bare (110) face of tungsten, reaction C5H15N2Si* → CH3* + C4H12N2Si* at a full inhibitor layer of tris(dimethylamino)(methyl)silane (bound by SiMe(NMe2)3 → SiC5H15N2* + C2H6N*; 1.3 per nm²), in-plane cell area 1.48 nm² by r2SCAN+rVV10 (remark: this method missed its lab check on layers' densities and losses; a higher saddle may lie on the way) => energy barrier to reaction 1.21 eV
fluorine-functionalized amorphous HfO2 at a coverage of 6.7 F/nm², reaction HfCl4 → HfCl3* + Cl* at a full inhibitor layer of aniline (bound by aniline → aniline*; 3.3 per nm²), less one molecule per cell,, 1.19 nm² supercell, gas pressure 10 Pa by transition-state theory on HSE06-D3(BJ)//r2SCAN+rVV10 (remark: not checked against measurements; a lower path may exist; from a constrained structure, not a true saddle; one patch of a glass that a learned potential made; the rate leaves out the wait in a deeper state, so may be far too fast; the slab has a lower form; the top may be a constrained point on the way into the layer; the top of the way in, as none of the reaction's own was located; with estimated vibrations) => log10 of the surface reaction rate constant relative to the adsorbed state, k in s⁻¹, T = 250 °C 7.0
amorphous SiO2 with 4.1 OH/nm², reaction O-[C3H9Si]* + TiI4 → O-TiI3* + [C3H9Si]I at a full inhibitor layer of (dimethylamino)trimethylsilane (bound by SiMe3(NMe2) + H* → SiC3H9* + C2H7N; 2.8 per nm²), less one molecule per cell,, 1.45 nm² supercell, gas pressure 10 Pa by transition-state theory on r2SCAN+rVV10 (remark: not checked against measurements; one patch of a glass that a learned potential made; the slab has a lower form; with estimated vibrations) => log10 of the forward prefactor in s⁻¹ at 400 °C, with the adsorbed state as the initial state 12.9, log10 of the surface reaction rate constant relative to the adsorbed state, k in s⁻¹, T = 400 °C -2.8
bare (111) face of copper, reaction [C4H9S]* + Si(OH)(OtBu)3 → OH* + [C4H9S]Si(OtBu)3 (Si(OH)(OtBu)3 = tris(tert-butoxy)(hydroxy)silane) at a full inhibitor layer of butanethiol (bound by BuSH → C4H9S* + ½ H2; 6.1 per nm²), less one molecule per cell,, in-plane cell area 1.48 nm² by optB88-vdW//r2SCAN+rVV10 (remark: not checked against measurements; a surface atom is drawn up, over an unknown barrier; an inhibitor lifts off the surface, over an unknown barrier; from a constrained structure, not a true saddle) => apparent activation energy relative to the separated reactants 2.61 eV, activation barrier from the adsorbed state 3.51 eV
bare Ru(0001), reaction Ru(acac)2(CO)2 → Ru(acac)2(CO)* + CO* (Ru(acac)2(CO)2 = bis(acetylacetonato)dicarbonylruthenium) at a full inhibitor layer of acetylacetone (enol) (bound by Hacac → C5H7O2* + ½ H2; 2.5 per nm²), 1.57 nm² cell, gas at 10 Pa by transition-state theory on r2SCAN+rVV10 (remark: not checked against measurements; a higher saddle may lie on the way; from a constrained structure, not a true saddle; with estimated vibrations) => Arrhenius activation energy referenced to the adsorbed state at 250 °C 1.48 eV, log10 of the forward prefactor in s⁻¹ at 250 °C, with the adsorbed state as the initial state 13.1, log10 of the surface reaction rate constant relative to the adsorbed state, k in s⁻¹, T = 250 °C -1.1, log10 of the gross forward rate per site in s⁻¹ at 250 °C, not corrected for the reverse reaction -4.9
amorphous Al2O3 with 7.2 OH/nm², reaction O-H* + MoO2(acac)2 → O-MoO2(acac)* + Hacac (MoO2(acac)2 = bis(acetylacetonato)dioxomolybdenum) at a full inhibitor layer of acetylacetone (enol) (bound by Hacac + OH* → C5H7O2* + H2O; 3.6 per nm²), less one molecule per cell,, 1.11 nm² supercell, gas pressure 10 Pa by transition-state theory on r2SCAN+rVV10 (remark: not checked against measurements; from a constrained structure, not a true saddle; one patch of a glass that a learned potential made; the inhibitors move aside, over an unknown barrier; the slab has a lower form; the top may be a constrained point on the way into the layer; with estimated vibrations) => log10 of the rate constant of the reverse reaction in s⁻¹ at 250 °C 6.8, lg of the reactive collision probability at the surface at 250 °C -9.3
TiN(111), with a full layer of O in the places of the next N, and H on one O in three, carrying the product of O-H* + Ru(dmbd)(CO)3 → O-Ru(CO)3(dmbd·H)*, reaction Ru(CO)3(dmbd·H)* + H2 → RuH(CO)3(dmbd·H)* + H* (with that H on an atom that held the fragment), in-plane cell area 0.93 nm² by r2SCAN+rVV10 => net Bader charge of the reacting O atom at the TS -1.25 e, net Bader charge of the reacting Ru atom at the TS 1.04 e
bare (0001) face of cobalt, reaction CoCp2 → C10H9Co* + H* (by C-H scission; CoCp2 = bis(cyclopentadienyl)cobalt) at a full inhibitor layer of butanethiol (bound by BuSH → C4H9S* + ½ H2; 6.1 per nm²), less one molecule per cell,, in-plane cell area 1.47 nm² by optB88-vdW//r2SCAN+rVV10 (remark: not checked against measurements) => final-state energy with products adsorbed, relative to reactants at infinite separation 0.37 eV